Ca2PdAu3Al2 in P3m1
functional: optB88-vdW
calculated band gap: 0.00 eV

Sn2PtS4Se2 in C2/m
functional: LDA
calculated band gap: 0.46 eV

In4AlP4Sb in Imm2, -3% (001) biaxial strain
functional: r²SCAN
calculated band gap: 0.53 eV

Si2GeSn in P2/m, +1% (010) biaxial strain
functional: PBEsol
calculated band gap: 0.00 eV

Ga2Si2O7 in C2/m, ε_[001] = -1.2%, uniaxial
functional: GLLB-SC
calculated band gap: 6.43 eV

C4H8N2O4 in C2/m, pressurized to 2 GPa
functional: LDA
calculated band gap: 2.52 eV

BaSr3O3 in Imm2, (001) plane strained biaxially by +1%, remaining dimensions unchanged
functional: GLLB-SC
calculated band gap: 1.19 eV

C6H6N2O2 in Pna21, pressurized to 4 GPa
functional: HSE06+D3
calculated band gap: 3.76 eV

B13O2 in R-3m
functional: r2SCAN-L
calculated band gap: 0.00 eV

C2H2N2S in Pnma
functional: r2SCAN+D3(BJ)
calculated band gap: 2.41 eV

PdS6Br2 in P-1, +1% uniaxial strain along [001], other dimensions held
functional: SOGGA11-X
calculated band gap: 4.04 eV

C16H11IS in P1
functional: DD-r2SCANH
calculated band gap: 3.28 eV

Sr2Nb2O7 in Cmc21
functional: HSE06
calculated band gap: 4.17 eV
lab value: band gap 3.9 eV (layered perovskite)

V6CrGe in Pm-3, ε_[001] = -1.2%, uniaxial
functional: r²SCAN
calculated band gap: 0.00 eV

C6H14N8NiO2 in P21/c, pressurized to 2 GPa
functional: mTASK
calculated band gap: 1.92 eV

VMo5N3 in P3m1
functional: r2SCAN+SOC
calculated band gap: 0.00 eV